Q: What does r2SCAN on r2SCAN+rVV10 geometries give for a free-standing (010) slab of polar orthorhombic (Pca21) Hf0.5Zr0.5O2 with 2 cation layers (polar axis c, Hf and Zr in alternate planes, in-plane lattice relaxed, with areas as cut, bare) (remark: not checked against measurements)?
A: The energy of the parent bulk crystal relative to the bulk monoclinic (P21/c) phase is 54.6 meV per cation.

Task: estimate the r2SCAN+rVV10 result for a t-HfO2 (001) slab in vacuum (P42/nmc, 6 cation layers) (hkl in the 3.6 × 3.6 × 5.2 Å cell setting, NH-for-O substitution at 2 per 25 Å² on each face) (remark: not checked against measurements).
Answer: energy of the parent bulk crystal relative to the bulk monoclinic (P21/c) phase 127.8 meV per cation

Q: What does LDA on r2SCAN+rVV10 geometries give for a free-standing (001) slab of nonpolar orthorhombic (Pbcn) ZrO2 with 8 cation layers (indexing cell: 5.0 × 5.6 × 5.2 Å, adsorbates: none) (remark: not checked against measurements)?
A: The energy of the parent bulk crystal relative to the bulk monoclinic (P21/c) phase is 198.1 meV per cation.